First-principles data

MoNb3W4 (P4/mmm) (under uniaxial strain of -2% in the [110] direction) was studied in PBEsol, where its reflectance (589 nm) equals 59.01 %, its RI at 589 nm equals 3.509, its 589 nm extinction coefficient equals 3.730, its RI at 193 nm equals 0.994 and its 193 nm extinction coefficient equals 3.205.